DFT results

WMoTe4 (P-6m2)
functional: PBEsol+D3(BJ)
remark: without LO-TO splitting
maximum zone-center phonon frequency (no LO-TO splitting): 296 cm-1

Ga₅InN₅Sb (P3m1)
functional: MACE-MPA-0 (machine-learned potential)
Hill-averaged shear modulus G_H: 24.42 GPa
polycrystalline Young's modulus (Hill): 65.35 GPa
elastic stiffness c11: 175.6 GPa
elastic stiffness c12: 64.53 GPa
elastic stiffness c13: 12.95 GPa
elastic stiffness c33: 108.7 GPa

MoSeTe (P-6m2), +2% biaxial strain in the (0001) plane
functional: LDA
E(ε) − E(0): 10.52 meV atom⁻¹
mean in-plane stress (negative in compression): 3.683 GPa

AlGaIn₂S₆ (R3), ordered R3 structure with 25% unlike-atom pairs
functional: PET-OMAD-S (machine-learned potential)
atomic volume: 19.7 Å³/atom